ordered RbI1.75Cl0.25 in Amm2 by r2SCAN-L (remark: doubtful) => hole mass (harmonic mean over directions) 1.242 m_e